First-principles data

Formula; Space group; Case; Functional; Remark; Result
triclinic CuZn3InS5; P1; -; TASK; -; excess of the minimum direct energy gap over Eg (DFT, TASK functional) 0.00 eV
TlNd5Se4; I4/m; -; r²SCAN+rVV10; 4f moments left out; net magnetic moment μ 0.00 μ_B/atom
triclinic Ag8Ga7SbO16; P1; -; r²SCANh; -; "calculated Eg^SOC 1.91 eV; theoretical density 6.54 g/cm3; formation energy ΔEcp relative to the most competing phases 126 meV atom⁻¹"
orthorhombic La2In3Sn3; Pmmm; -; r²SCAN; -; "shear modulus G 26 GPa; modulus of elasticity 68 GPa"
tetragonal PrCoB; P4/nmm; -; r²SCAN+rVV10; -; "theoretical density 6.78 g/cm3; formation energy ΔEcp relative to the most competing phases 7 meV atom⁻¹; D(EF) 0.57 per eV per atom"
(114) tetragonal HfRhCu2 surface; I4/mmm; -; r²SCAN+rVV10; -; work function φ 4.32 eV
cubic K2MgZnF6; Fm-3m; -; HSE; -; calculated Eg 8.27 eV
K2S2; P-62m; -; r²SCAN+rVV10; -; net magnetic moment μ 0.00 μ_B/atom
(001) monoclinic LaCu3Si2 surface; C2/m; -; r²SCAN; -; surface energy σ 1.27 J/m^2
triclinic SnVO4; P-1; -; r²SCAN+U; -; bulk modulus 212 GPa
triclinic YAl31C16Se8S8; P1; -; r²SCAN; -; bulk modulus 112 GPa
CoSO4·H2O; C2/c; -; r²SCAN+U; -; "maximum local magnetic moment 2.63 μ_B; saturation magnetic polarisation Js 0.00 T; E(lowest non-FM order) − E(FM) -6 meV per magnetic atom"
orthorhombic PrTa2N4; Cmcm; -; r²SCAN; -; bulk modulus 258 GPa
cubic Cu4ZrTe4; P-43m; elements: metals; r²SCAN; another defect is cheaper; energy cost of the most favourable interchange of two atoms of different species 2.05 eV
(11-23) rhombohedral PdCu6 surface; R-3m; -; r²SCAN; -; surface energy σ 1.70 J/m^2
tetragonal Sc3CoIn2; P4/mmm; -; r²SCAN; -; ΔHf -0.50 eV per atom